Compound, Symmetry, Case, Method, Remark, Result
Ir2Pt, P-3m1, "Ni replacing Pt, 1 in 9", GGA-PBEsol, -, density of states N(E) averaged over approximately EF ± 0.4 eV 1.167 states/eV per atom
MnMoP2, P63/mmc, "neutral vacancy on the P sublattice, 32-atom cell", r²SCAN, -, density of states N(E) averaged over approximately EF ± 0.4 eV 0.524 states/eV per atom; spin polarization near the Fermi level -29.81 %; total spin magnetic moment of the cell 21.79 μB; maximum atom-resolved spin moment 3.236 μB
RuIrCu2Al8, P422, -, HSE, -, density of states N(E) averaged over approximately EF ± 0.4 eV 0.359 states/eV per atom
MoPd8, I4/mmm, -, rev-vdW-DF2, -, density of states N(E) averaged over approximately EF ± 0.4 eV 0.975 states/eV per atom
MgRhSi2, Cmcm, -, TM, -, density of states N(E) averaged over approximately EF ± 0.4 eV 0.271 states/eV per atom
Cu2ZnAlSe4, I-42m, "Sn replacing Al, 1 in 4", HISS, -, density of states N(E) averaged over approximately EF ± 0.4 eV 0.360 states/eV per atom
Zr2AsN, P4/mmm, -, GGA-PBEsol, -, density of states N(E) averaged over approximately EF ± 0.4 eV 0.444 states/eV per atom; highest zone-center phonon frequency of the computed cell 361.8 cm⁻¹
HfTa2AlC2, P63/mmc, "N replacing C, 1 in 16", GGA-PBEsol, -, density of states N(E) averaged over approximately EF ± 0.4 eV 0.279 states/eV per atom
Nb4O5, P42/nmc, "F replacing O (site 1 of 2), 1 in 20", r²SCAN, -, density of states N(E) averaged over approximately EF ± 0.4 eV 0.254 states/eV per atom
HfZrTi2N4, R-3m, -, HSE, -, density of states N(E) averaged over approximately EF ± 0.4 eV 0.314 states/eV per atom
Hf2CrIn, P4/mmm, "Cd replacing In, 1 in 8", HISS, -, density of states N(E) averaged over approximately EF ± 0.4 eV 0.330 states/eV per atom
La2TiRh4Si3, C222, -, r2SCAN+SOC, -, density of states N(E) averaged over approximately EF ± 0.4 eV 0.645 states/eV per atom
L21 MnCo2Sn, -, "W replacing Mn, 1 in 8", WC, -, density of states N(E) averaged over approximately EF ± 0.4 eV 0.450 states/eV per atom; spin polarization near the Fermi level 32.58 %; total spin magnetic moment of the cell 38.99 μB; maximum atom-resolved spin moment 3.300 μB
Ta2RuAl3, P63/mmc, "neutral Ru vacancy, 36-atom cell", LDA, -, density of states N(E) averaged over approximately EF ± 0.4 eV 0.658 states/eV per atom
HfTi3Cr3N7, I4mm, -, r2SCAN+rVV10, not the ground state, density of states N(E) averaged over approximately EF ± 0.4 eV 0.321 states/eV per atom; spin polarization near the Fermi level 1.59 %; maximum atom-resolved spin moment 2.511 μB
GdPd2O4, I41/a, "neutral Gd-on-Pd antisite, 28-atom cell", HSE, -, density of states N(E) averaged over approximately EF ± 0.4 eV 0.051 states/eV per atom; spin polarization near the Fermi level -1.36 %; total spin magnetic moment of the cell 34 μB; maximum atom-resolved spin moment 6.931 μB
Pb2TaRuO6, R-3, -, r2SCAN+rVV10, -, density of states N(E) averaged over approximately EF ± 0.4 eV 0.279 states/eV per atom; spin polarization near the Fermi level -88.36 %; maximum atom-resolved spin moment 0.677 μB
Mo5Al3, C2/c, -, HSE, -, density of states N(E) averaged over approximately EF ± 0.4 eV 0.435 states/eV per atom
Au3In3BiSb2, P3m1, "Ga replacing Au (next to 4 In and 4 Sb), 1 in 12", HSE, doubtful, density of states N(E) averaged over approximately EF ± 0.4 eV 0.364 states/eV per atom
Mg6Pd5Sn, C2/m, "neutral Pd vacancy (site 3 of 3), 24-atom cell", GGA-PBEsol, -, density of states N(E) averaged over approximately EF ± 0.4 eV 0.348 states/eV per atom
La2Pd2Au3, C2/m, "neutral B interstitial, 28-atom cell", vdW-DF2, -, density of states N(E) averaged over approximately EF ± 0.4 eV 0.526 states/eV per atom
Co8Ni, I4/mmm, -, HSE, "doubtful: the cells may be in different spin or electronic states, so their differences needn't come from the stated change", density of states N(E) averaged over approximately EF ± 0.4 eV 0.412 states/eV per atom; spin polarization near the Fermi level -63.02 %; maximum atom-resolved spin moment 2.007 μB
IrCo10Ni3, P3m1, -, LDA, -, density of states N(E) averaged over approximately EF ± 0.4 eV 1.225 states/eV per atom; spin polarization near the Fermi level -33.05 %; maximum atom-resolved spin moment 1.616 μB
La4Pt, I4/m, "Ag replacing Pt, 1 in 5", r²SCAN, -, density of states N(E) averaged over approximately EF ± 0.4 eV 1.249 states/eV per atom